Computed values

* Tl2HgSiSe4 (space group I-42m), electrons: HSE06 + spin-orbit coupling maximum power factor divided by relaxation time at room temperature 4.5 ×10¹⁰ W/(m K² s), maximum power factor divided by relaxation time at 600 K 15 ×10¹⁰ W/(m K² s), maximum power factor divided by relaxation time at 900 K 26 ×10¹⁰ W/(m K² s)
* ZnBeSe2 (space group Pna21), holes: HSE06 + spin-orbit coupling Seebeck coefficient at room temperature and a carrier concentration of 1e+18 cm⁻³ 442 μV/K, Seebeck coefficient at room temperature and a carrier concentration of 1e+19 cm⁻³ 255 μV/K, Seebeck coefficient at room temperature and a carrier concentration of 1e+20 cm⁻³ 121 μV/K, Seebeck coefficient at room temperature and a carrier concentration of 1e+21 cm⁻³ 36 μV/K
* Nd5As2O10Cl (space group C2/m): DFT (r2SCAN) E_f -3.05 eV atom⁻¹
* Ca₂MnWO₆ (space group R3), at 600 kelvin: r2SCAN+U upper cut-off frequency enclosing 50% of the integrated spectral thermal conductivity κ(ω) for 100 nm grains 65 cm⁻¹, upper cut-off frequency enclosing 90% of the integrated spectral thermal conductivity κ(ω) for 100 nm grains 208 cm⁻¹
* tetragonal CsAuBr3 perovskite (space group I4/mmm): r2SCAN+rVV10 √⟨u²⟩ per Cartesian component for Cs at 0 K 0.056 Å, √⟨u²⟩ per Cartesian component for Au at 0 K 0.038 Å, √⟨u²⟩ per Cartesian component for Br at 0 K 0.056 Å
* y-YDS, CB electrons: HSE06 + spin-orbit coupling Seebeck coefficient at room temperature and a carrier concentration of 1e+18 cm⁻³ -399 μV/K, Seebeck coefficient at room temperature and a carrier concentration of 1e+19 cm⁻³ -208 μV/K, Seebeck coefficient at room temperature and a carrier concentration of 1e+20 cm⁻³ -66 μV/K
* MgGe(PO₄)₂ (space group C2/m), at 600 kelvin: DFT (r2SCAN) frequency at which the normalised accumulated lattice thermal conductivity reaches 50% 110 cm⁻¹, frequency at which the normalised accumulated lattice thermal conductivity reaches 90% 317 cm⁻¹
* alpha-neodymium sesquisulfide: DFT (r2SCAN) vibrational Helmholtz free energy at 50 K 33 meV per atom, vibrational Helmholtz free energy at 100 K 30 meV per atom, vibrational Helmholtz free energy at 200 K 12 meV per atom, vibrational Helmholtz free energy at 298 K -17 meV per atom, vibrational Helmholtz free energy at 600 K -146 meV per atom, vibrational Helmholtz free energy at 1000 K -377 meV per atom